crystal  case  method  remark  transition-state energy (relative to the separated reactants) [eV]  activation barrier (from the adsorbed state) [eV]
a-HfO2 (6.7 OH/nm²)  reaction Hf(NMe2)4 → HfC8H24N4(H)* (in which the surface's O-H bond parts, with what it took from the surface in brackets; Hf(NMe2)4 = tetrakis(dimethylamido)hafnium) at a full inhibitor layer of dichlorodimethylsilane (bound by SiMe2Cl2 + H* → SiC2H6Cl* + HCl; 3.3 per nm²), less one molecule per cell,, 1.19 nm² supercell  r²SCAN+rVV10  not checked against measurements; one patch of a glass that a learned potential made  0.01  0.76